crystal & space group & system & functional & remark & result \\
\hline
V2NiS4(001) surface & C2/m & 10.4 Å film & HSEsol & doubtful: it includes the strain energy of another functional's geometry & surface energy per unit area 2.01 J m⁻² \\
Ti3Ca2O8 & C2/m & - & hybrid DFT (HSE06) & - & minimum atomic pair distance r_min 1.887 Å \\
CdCN2(11-20) surface & R-3m & 15.9 Å film & sX-LDA & doubtful: it includes the strain energy of another functional's geometry & surface energy per unit area 0.65 J m⁻² \\
Ta3Nb4Mn & P4/mmm & (110) surface, 9.1 Å film & hybrid DFT (HSE06) & doubtful: it includes the strain energy of another functional's geometry & surface energy per unit area 2.49 J m⁻² \\
NiMn2O8 & P-3 & - & rVV10 & without LO-TO splitting & top zone-centre optical mode 984 1/cm \\
Si2CN4 & Pc & - & B1WC & - & computed widest gap in the density of states around E_F 5.690 eV; computed energy gap between occupied and unoccupied states 5.690 eV \\
BiMnCsCl6(11-20) surface & P312 & 6.8 Å film & hybrid DFT (HSE06) & - & max. atomic spin moment m_s 4.465 μ_B \\
Sn2GeS2Se4 & P3m1 & neutral H interstitial, 36-atom cell, from the pure elements & DFT (LDA) & - & defect formation enthalpy ΔH_f -0.38 eV \\
GaZn2Sc3 & P4/mmm & - & hybrid DFT (HSE06) & - & mean density of states in a window of roughly ±0.4 eV centred on E_F 0.500 states/eV per atom \\
Ba2CuGe3 & Fmmm & neutral Cu-on-Ge antisite (site 1 of 2), 24-atom cell, from the pure elements & DFT (LDA) & doubtful: it includes the strain energy of another functional's geometry & defect formation enthalpy ΔH_f 1.61 eV \\
Fr2GeAs2 & Ibam & - & DFT (PBEsol) & - & atomic volume 37.3 Å³/atom \\
Al2MoZr3N2 & P3m1 & Hf_Zr center (site 1 of 3), 1 in 12 & DFT (PBEsol) & - & mean density of states in a window of roughly ±0.4 eV centred on E_F 0.429 states/eV per atom \\
Sr2IrAuIn4 & Amm2 & neutral In vacancy (12-fold site), 32-atom cell & hybrid DFT (HSE06) & - & mean density of states in a window of roughly ±0.4 eV centred on E_F 0.416 states/eV per atom \\
Cr2NbSe6 & C2/m & B_i^0 center, 27-atom cell & DFT (r2SCAN) & - & mean density of states in a window of roughly ±0.4 eV centred on E_F 0.322 states/eV per atom; spin polarization near E_F 52.11 %; M_tot per cell 16.13 μ_B; max. atomic spin moment m_s 2.946 μ_B \\
Al2Cu5(10-11) surface & R-3m & 11.5 Å film & DFT (r2SCAN) & doubtful: the cells may differ in a second way, such as a distortion that only some of them made, so their differences needn't come from the stated change & surface energy per unit area 1.26 J m⁻² \\
MoNi8 & I4/mmm & - & MACE-MPA-0 (machine-learned potential) & - & atomic volume 11.4 Å³/atom \\
CaFeGaO4 & Cmcm & neutral O vacancy (4-fold site), 28-atom cell & LDA+U & doubtful: the moment doesn't fit the electron count, so bands are partly filled on this k-mesh & M_tot per cell 1.71 μ_B; max. atomic spin moment m_s 4.070 μ_B \\
VTi3Ge4Si4 & C2 & H_i^0 center, 36-atom cell & DFT (PBEsol) & - & mean density of states in a window of roughly ±0.4 eV centred on E_F 0.340 states/eV per atom \\
Zn2BeSTe2(10-10) surface & P6_3mc & 10.4 Å film & MACE-MPA-0 (machine-learned potential) & - & surface energy per unit area 0.15 J m⁻² \\
α-PbO & P4/nmm & Mo_Pb center, 1 in 16 & r2SCAN+rVV10 & doubtful & max. atomic spin moment m_s 1.145 μ_B \\
Ni2Co2Pd2Si3 & Amm2 & - & SevenNet-0 (machine-learned potential) & - & polycrystalline shear modulus in the Voigt-Reuss-Hill approximation 51.76 GPa; Young's modulus E in the Hill approximation 142.6 GPa; highest Γ-point phonon frequency of the simulation cell 408.5 1/cm; ν_H 0.378; polycrystalline longitudinal sound velocity 5.715 km s⁻¹; aggregate shear-wave velocity V_S 2.532 km s⁻¹ \\
Mn2YSi2(100) surface & I4/mmm & 7.7 Å film & TM & doubtful: it includes the strain energy of another functional's geometry & surface energy per unit area 2.43 J m⁻² \\
Cr3Ag3Rb6Se2Cl16 & P1 & far pair & PBEsol+DMFT & - & largest long-lived d-shell local moment in the paramagnetic state 3.131 μ_B; max. instantaneous d moment 3.290 μ_B \\
Sn5Pd2La4 & C2/m & - & DFT (r2SCAN) & - & mean density of states in a window of roughly ±0.4 eV centred on E_F 0.468 states/eV per atom \\